Computed values

Calculations on CoNi$_3$Pd$_2$Sn$_8$ in P1 with r2SCAN yield a density of states within about 0.4 eV of the Fermi level of 0.448 states/eV per atom and an energy of mixing from PdNi2Sn4 and PdCo2Sn4 in the C2/m structure of 0.197 meV/atom. Calculations on a neutral vacant barium site in Ba$_2$Ge$_3$Mg$_6$ in P31m (periodic cell with 33 atoms) with PBEsol yield a density of states within about 0.4 eV of the Fermi level of 0.387 states/eV per atom.